crystal  system  theory  remark  adsorption energy for molecular (undissociated) adsorption, negative if favourable [eV]
hydrogen-passivated Si0.5Ge0.5(100)-(2×1) surface with a single H on every dimer atom  (dimethylamino)trimethylsilane adsorbed, 1.22 nm² cell  r2SCAN+rVV10  not checked against measurements; one random arrangement of the alloy  -0.46